Calculations on ordered Ga₀.₇₅Al₀.₂₅P in P4̄m2 (+1.5% biaxial strain in the (001) plane) with SevenNet-0 (machine-learned potential) yield a strain energy of 2.774 meV per atom and a mean in-plane normal stress in the tension-positive convention of 1.429 GPa. With LDA, we obtain for powellite (calcium molybdate) (+2% uniaxial strain along [001], other dimensions held) a strain energy of 2.095 meV per atom and a stress along the uniaxial loading direction (positive for tension) of 2.668 GPa. Calculations on In₂AlN₃ in P3m1 (-1% uniaxial strain along [0001]) with AM05 yield a strain energy of 1.200 meV per atom and a stress along the uniaxial loading direction (positive for tension) of -2.662 GPa. Calculations on magnesium cyanamide in R3̄m (+2% biaxial strain in the (0001) plane) with r²SCAN yield a strain energy of 4.782 meV per atom and a mean in-plane normal stress in the tension-positive convention of 3.398 GPa. Calculations on Mg₂In₂O₅ in R3m (+3% uniaxial strain along [0001], other dimensions held) with PBEsol yield a strain energy of 6.958 meV per atom and a stress along the uniaxial loading direction (positive for tension) of 5.624 GPa. Calculations on Al₃B₂P₃As₂ in R3m (+1.5% biaxial strain in the (0001) plane) with PBEsol yield a strain energy of 4.696 meV per atom and a mean in-plane normal stress in the tension-positive convention of 2.780 GPa. With PBEsol, we obtain for CaBi₂O₆ in P3̄1m (+1% biaxial strain in the (0001) plane) a strain energy of 2.025 meV per atom and a mean in-plane normal stress in the tension-positive convention of 2.192 GPa. With PBEsol, we obtain for orthorhombic LaGaO3 in Pnma (+1.2% shear strain between [100] and [010]) a strain energy of 0.504 meV per atom and a shearing stress (τ) of 1.147 GPa.